Computed values

MoTiV2O8 (Cm, No. 8) by PBE (remark: doubtful: it includes the strain energy of another functional's geometry) => heat of formation -2.4 eV atom⁻¹